Calculated properties

When C4F12P2 (P-1) is calculated with rVV10 (remark: doubtful), the hole effective mass (harmonic mean over directions) is 3.089 m_0.
We ran DFT-PBEsol on ordered Mg₀.₂Zn₀.₈Se (#82) and found that its hole effective mass (harmonic mean over directions) is 0.268 m_0, its isotropic shear modulus μ (Hill approximation) is 24.78 GPa, its polycrystalline Young's modulus (Hill) is 65.47 GPa, its C11 is 87.99 GPa and its C12 is 43.97 GPa.
We ran WC on Au₃NbSe₃Te (#160) and found that its hole effective mass (harmonic mean over directions) is 0.434 m_0.
When Ta₂NbSe₆H₃ (#8) is calculated with rev-vdW-DF2, the hole effective mass (harmonic mean over directions) is 1.185 m_0 and the energy relative to the composition-weighted average of TaSe₂H and NbSe₂H in their R3m forms is -0.673 meV/atom.
We ran DFT-r2SCAN on Cu₂CdSiSSe₃ (#8) and found that its hole effective mass (harmonic mean over directions) is 0.389 m_0 and its largest normal-mode wavenumber at the simulation cell's Brillouin-zone center is 460.8 1/cm.
When BeHgS₂ (#122) is calculated with rMGGAC, the hole effective mass (harmonic mean over directions) is 0.627 m_0.
When GaAl₅P₃As₃ (#25) is calculated with mTASK, the hole effective mass (harmonic mean over directions) is 0.353 m_0.
When HfAuAl (#216) is calculated with mTASK, the hole effective mass (harmonic mean over directions) is 0.839 m_0.
We ran PBEsol+D3(BJ) on RbNa2BiBr6 (R3) and found that its hole effective mass (harmonic mean over directions) is 2.681 m_0.
We ran DFT-PBEsol on Zn₂SiS₄ (#227) and found that its hole effective mass (harmonic mean over directions) is 0.496 m_0, its isotropic shear modulus μ (Hill approximation) is 36.76 GPa, its polycrystalline Young's modulus (Hill) is 97.64 GPa, its C11 is 125.0 GPa, its C12 is 79.48 GPa and its C44 is 50.72 GPa.
When Cs₂NaLiZn₂Se₄ (#21) is calculated with DFT-PBEsol, the hole effective mass (harmonic mean over directions) is 0.564 m_0, the isotropic shear modulus μ (Hill approximation) is 16.06 GPa, the polycrystalline Young's modulus (Hill) is 40.00 GPa, the ν (Hill average) is 0.245 and the longitudinal sound velocity vl (polycrystalline) is 3.180 km/s.
When Sr2CuInO3S (P4/nmm) is calculated with LDA+U, the hole effective mass (harmonic mean over directions) is 0.907 m_0.
We ran TASK on Y₂SSe₂ (#71) and found that its hole effective mass (harmonic mean over directions) is 0.507 m_0.
When Ba3Cu2Cd2As4 (P-3m1) is calculated with DFT-r2SCAN, the hole effective mass (harmonic mean over directions) is 0.132 m_0, the isotropic shear modulus μ (Hill approximation) is 33.41 GPa, the polycrystalline Young's modulus (Hill) is 83.02 GPa, the C11 is 105.6 GPa and the C12 is 32.95 GPa.
When Cu₂B₂S₃Se (#5) is calculated with DFT (LDA), the hole effective mass (harmonic mean over directions) is 0.460 m_0.
We ran DFT-PBEsol on K2CaZnSTe2 (Cm) and found that its hole effective mass (harmonic mean over directions) is 0.725 m_0, its isotropic shear modulus μ (Hill approximation) is 9.73 GPa, its polycrystalline Young's modulus (Hill) is 25.17 GPa, its ν (Hill average) is 0.293 and its longitudinal sound velocity vl (polycrystalline) is 3.106 km/s.